Computed values

At the DFT-r2SCAN level, BeCdSeTe (space group I2₁2₁2₁) shows a formation enthalpy of -0.63 eV atom⁻¹.
According to BEEF-vdW, HgGeO₃ (space group R3̄c) has a formation enthalpy of -0.91 eV atom⁻¹.
At the DFT (LDA) level, BaSrSe₂O₈ (space group P3̄m1) (remark: doubtful: it includes the strain energy of another functional's geometry) shows a formation enthalpy of -1.89 eV atom⁻¹.
At the DFT-HSE06 level, MoPd₃ intermetallic (space group I4/mmm) shows a formation enthalpy of -0.06 eV atom⁻¹.
According to DFT-PBEsol, NbNi₂Al₃ intermetallic (space group P4/mmm) has a formation enthalpy of -0.56 eV atom⁻¹.
At the DFT-HSE06 level, BaCaH₂O₂At₂ (space group Cm) shows a formation enthalpy of -1.99 eV atom⁻¹.
According to PBEsol+D3(BJ), CsRbNa₂BrCl₃ (space group Cm) has a formation enthalpy of -2.24 eV atom⁻¹.
According to DFT-HSE06, ordered NiGa₀.₅Al₀.₅ (space group P4/mmm) (remark: doubtful: it includes the strain energy of another functional's geometry) has a formation enthalpy of -0.58 eV atom⁻¹.
In experiments on AlSb (cubic, F-43m), the formation enthalpy is -0.26 eV/atom (298 K). According to RPA@r2SCAN, aluminum antimonide (space group P6₃/mmc) has a formation enthalpy of -0.07 eV atom⁻¹.
At the optB88-vdW level, LaYTl₂Te₃S (space group Pm) (remark: doubtful: it includes the strain energy of another functional's geometry) shows a formation enthalpy of -1.26 eV atom⁻¹.
According to SevenNet-l3i5 (machine-learned potential), cesium thallium indium iodide (CsTlIn₂I₄) (space group P2/m) has a formation enthalpy of -0.89 eV atom⁻¹.
In the lab, Al4C3 (R-3m) shows a formation enthalpy of -215.5 kJ/mol (298 K). At the BLYP level, rhombohedral aluminum carbide shows a formation enthalpy of -0.40 eV atom⁻¹.
According to DFT-PBEsol, Sn₃Ge₃Se₂S₂Te₂ (space group Cm) has a formation enthalpy of -0.29 eV atom⁻¹.
At the r2SCAN+rVV10 level, YMnPb intermetallic (space group P6₃/mmc) shows a formation enthalpy of -0.36 eV atom⁻¹.
According to rSCAN, Se₅S₃ (space group P1) (remark: doubtful: it includes the strain energy of another functional's geometry) has a formation enthalpy of 0.04 eV atom⁻¹.
According to DFT-r2SCAN, ordered Mg₀.₅Zn₀.₅S (space group R3m) has a formation enthalpy of -1.31 eV atom⁻¹.
According to mBEEF, mercury tin arsenide (HgSnAs₂) (space group I4̄2d) has a formation enthalpy of -0.07 eV atom⁻¹.
At the DFT-r2SCAN level, Mg₃S₂Se (space group Cc) shows a formation enthalpy of -1.59 eV atom⁻¹.
According to DFT (LDA), MgCd₂SSe₂ (space group P3m1) has a formation enthalpy of -0.79 eV atom⁻¹.
At the rVV10 level, In₃Ga₃S₃Te₂Se (space group P31m) shows a formation enthalpy of -0.44 eV atom⁻¹.
According to WC, YHfAu₄ intermetallic (space group P4/mmm) has a formation enthalpy of -0.74 eV atom⁻¹.
At the SCAN+rVV10 level, InNi2Sn (space group P4/mmm) shows a formation enthalpy of -0.04 eV atom⁻¹.
According to r2SCAN+D4, sodium silver fluoride (Na₂AgF₃) (space group Immm) (remark: doubtful: it includes the strain energy of another functional's geometry) has a formation enthalpy of -2.37 eV atom⁻¹.
According to SevenNet-0+D3(BJ) (machine-learned potential), gallium bismuth chloride (GaBiCl₆) (space group P312) has a formation enthalpy of -1.18 eV atom⁻¹.